r2SCAN gives Cs2AgAuCd2Se4 (C2/m) a mean bond length at the Au site for 2-fold coordination of 2.431 Å and a mean bond length at the Ag site for 2-fold coordination of 2.493 Å.

r2SCAN predicts that SrAuO2 (C2/m) has a mean bond length at the Au site for 2-fold coordination of 2.025 Å.

PBEsol predicts that Fr2Ag3Au3S4 (P-1) has a mean bond length at the Au site for 2-fold coordination of 2.320 Å.

r2SCAN gives AuBiO2 (C2/m) a mean bond length at the Au site for 2-fold coordination of 2.012 Å.

r2SCAN gives CsKAuSb (P21/m) a mean bond length at the Au site for 2-fold coordination of 2.657 Å.

r2SCAN gives Fr4AgAu3S4 (C2/m) a mean bond length at the Au site for 2-fold coordination of 2.324 Å.